First-principles data

LAK ΔSCF on r²SCAN geometries run on amorphous gallium zinc oxide with an atomic Ga:Zn ratio of 5:1, Ga atom (neighbours O at 1.88, 1.95, 2.03 and 2.11 Å; H at 1.55 Å; nearest metal Ga at 3.03 Å; 1.55 Å from the defect) at interstitial H (charge -1; as H on metal; nearest metals Ga at 1.6 Å, Ga at 2.7 Å, Ga at 3.2 Å, Ga at 3.2 Å and Zn at 3.4 Å) (remark: not checked against measurements; a learned potential made the glass; usually not the lowest form at this charge; includes a lasting rearrangement of the glass; without the cell's charged background, about 0.2 eV higher per unit of positive charge) finished: core-level Ga 2p binding-energy shift (relative to its element's mean in the defect-free film) = -0.61 eV
TASK run on oxygen vacancy with incorporated nitrogen near the interface of amorphous SiO₂ on amorphous InGaZnO₄, model 2, 0.5 Å into the amorphous SiO2 from interface 2 (remark: one site in one model; one charge is only metastable; the passivant doesn't stay bonded at the defect; includes a wider rearrangement of the stack; an unsure charge correction; the same calculation in HSE06 missed its lab check) finished: transition level above valence band of amorphous InGaZnO4 (+5/+4) = -0.37 eV
transition-state theory on RPBE//r²SCAN+rVV10 run on hydroxylated wz-ZnO(101̄0) surface bearing 3.0 terminal and 3.0 bridging OH plus 3.0 H₂O per nm², reaction O-H* + WF6 → O-WF5* + HF (first ligand exchange), 1.34 nm² cell (remark: r2SCAN+rVV10 missed its lab check on barriers; other bonds change too) finished: log10 of the rate of crossing the barrier in s⁻¹ (from the gas at 1 Torr, per free site, 300 °C) = -3.5, log10 of the rate of crossing the barrier in s⁻¹ (from the gas at 1 Torr, per free site, 400 °C) = -2.8, log10 of the rate constant of crossing the barrier in s⁻¹ (from the adsorbed state, 100 °C) = 3.9, log10 of the rate constant of crossing the barrier in s⁻¹ (from the adsorbed state, 200 °C) = 5.9, log10 of the rate constant of crossing the barrier in s⁻¹ (from the adsorbed state, 300 °C) = 7.1, log10 of the rate constant of crossing the barrier in s⁻¹ (from the adsorbed state, 400 °C) = 8.0
r²SCAN+rVV10//rev-vdW-DF2 run on atomic H adsorbed on Si-terminated PtSi(011) (axes b < a < c) precovered with 5.1 CH₃ per nm², 1.58 nm² cell (remark: the same calculation in rev-vdW-DF2 missed its lab check on clean surfaces) finished: formation energy (against H2(g)) = -0.01 eV, change in adsorption energy from the clean surface (positive if weaker) = 0.81 eV
HSE06 run on silicon vacancy close to the Si(111)/Si₃N₄ interface, 1.7 Å into the Si from interface 1, at a site bonded to 4 Si (remark: one site in one model; the defect moves or rebonds away from this site; this method missed its lab check) finished: effective correlation energy U (charge +1) = -0.74 eV, effective correlation energy U (charge 0) = 2.88 eV, effective correlation energy U (charge -1) = -1.10 eV
ωB97M-V/SMD//B3LYP-D4 with 12 explicit outer waters plus a DLPNO-CCSD(T) correction found without them run on aqueous reaction [TaO(OH)₄(H₂O)]⁻ + C₂H₆O₂ → [Ta(C₂H₄O₂)(OH)₄]⁻ + 2 H₂O, ligand, in any protonation state: ethylene glycol (remark: not checked against measurements, and ωB97M-V/SMD's mean absolute error on binding constants is 2.5 log units) finished: log10 of the equilibrium constant at 25 °C = 2.6
harmonic transition-state theory on RPBE//rev-vdW-DF2 run on AlH(CH₃)₂* → AlH(CH₃)* + CH₃* on the (110) face of IrAl, Al/Ir-terminated, with 9.8 F nm⁻² preadsorbed, 1.02 nm² cell (remark: the surface itself rearranges; the layer rearranges into a higher form than its reference, and a lower one may exist; an adsorbed state may be short-lived; it may split as it lands; the layer has a lower arrangement that the search missed; the saddle has no imaginary mode on a rigid slab; the search may have missed a lower arrangement of the layer; may include a further rebuilding of the surface) finished: log10 of the forward rate constant in s⁻¹ (200 °C) = 9.1, log10 of the forward rate constant in s⁻¹ (300 °C) = 9.7, log10 of the forward rate constant in s⁻¹ (400 °C) = 10.1
harmonic transition-state theory on optB88-vdW//rev-vdW-DF2 run on reaction Ru(cod)(CO)3* → Ru(cod)(CO)2* + CO* on Ru(0001) precovered with 7.5 O per nm², 1.59 nm² cell, cod: 1,5-cyclooctadiene (remark: the same calculation in rev-vdW-DF2 missed its lab check on clean surfaces' barriers; a ligand is bound by another atom than usual; the barrier may be far too high, as the path may not begin at the reactant's lowest pose; may be too fast, as any rise to the separated fragments isn't counted) finished: log10 of the forward rate constant in s⁻¹ (200 °C) = 9.3, log10 of the forward rate constant in s⁻¹ (300 °C) = 10.0, log10 of the forward rate constant in s⁻¹ (400 °C) = 10.5
transition-state theory with Eckart tunneling on PW6B95-D3(BJ)//ωB97X-D3(BJ) run on homogeneous gas reaction in which Si(CH₃)₂(OCH₃)₂ and Al(CH₃)₃ swap ligands to yield Si(CH₃)₃(OCH₃) and Al(CH₃O)(CH₃)₂ (remark: not checked against measurements) finished: log10 of the rate constant in cm³ molecule⁻¹ s⁻¹ (100 °C, high-pressure limit) = -22.0, log10 of the rate constant in cm³ molecule⁻¹ s⁻¹ (200 °C, high-pressure limit) = -20.8, log10 of the rate constant in cm³ molecule⁻¹ s⁻¹ (300 °C, high-pressure limit) = -20.0, log10 of the rate constant in cm³ molecule⁻¹ s⁻¹ (400 °C, high-pressure limit) = -19.4
DD-r²SCAN run on low quartz (silicon(IV) oxide), Ga-C pair (Ga_{Si}–C_{Si}), in its lowest form at each charge (remark: not checked against measurements) finished: lowest principal value of the elastic dipole (positive if it expands the crystal) (charge -1, Fermi level at the valence band top) = -7.3 eV, middle principal value of the elastic dipole (positive if it expands the crystal) (charge -1, Fermi level at the valence band top) = -5.3 eV, highest principal value of the elastic dipole (positive if it expands the crystal) (charge -1, Fermi level at the valence band top) = 0.6 eV
r2SCAN run on germanium, substitutional Ir atom, at the measured lattice, charge -1, atom: Ge with 1 Ir at 2.37 Å and 3 Ge at 2.43 Å, 2.4 Å from the defect (remark: the ground state's spin is unsure) finished: Bader charge of Ge (ground state) = 0.03 e, change in the Bader charge of Ge (from the perfect crystal) = 0.03 e
r2SCAN run on low-density a-InGaZnO₄ (5.24 g/cm³) with interstitial O, at a site where it rests at charge 0 as a peroxide ion, with O bonded to Zn at 1.96 Å, Zn at 2.10 Å, In at 2.23 Å, and O bonded to Zn at 2.01 Å, In at 2.32 Å, Fermi level at the conduction band minimum, against ½O2 (remark: a learned potential made the glass; not checked against measurements, and a related check on crystals missed; one site in one model; a lower form exists) finished: formation energy (charge -2) = -1.17 eV